First-principles data

r2SCAN predicts that CaMgZn11 (space group C2/m) has an elastic constant C11 of 106 GPa, an elastic constant C12 of 57.0 GPa, an elastic constant C13 of 36.3 GPa, an elastic constant C22 of 108 GPa, an elastic constant C23 of 64.8 GPa and an elastic constant C33 of 133 GPa.
r2SCAN gives Sc2V2C3 (space group C2/m) an elastic constant C46 of 1.6 GPa.
r2SCAN predicts that AgC4PN4F2 (space group Pbcm) has an elastic constant C44 of 0.6 GPa, an elastic constant C55 of 6.9 GPa and an elastic constant C66 of 4.2 GPa.
r2SCAN gives Sc3SbSe2 (space group C2/c) an elastic constant C44 of 62.3 GPa, an elastic constant C55 of 64.1 GPa, an elastic constant C66 of 47.8 GPa, an elastic constant C15 of -23.9 GPa, an elastic constant C25 of 22.9 GPa and an elastic constant C35 of 0.1 GPa.